Simulation summary

* bare W(110), reaction MoO2(acac)2 → C10H13MoO6* + H* (by C-H scission; MoO2(acac)2 = bis(acetylacetonato)dioxomolybdenum) at a full inhibitor layer of aniline (bound by aniline → C6H6N* + ½ H2; 2.7 per nm²), 1.48 nm² cell: r2SCAN+rVV10 reacting C-H distance at the transition state 1.63 Å, reacting H-W distance at the transition state 2.21 Å, reacting C-W distance at the transition state 3.60 Å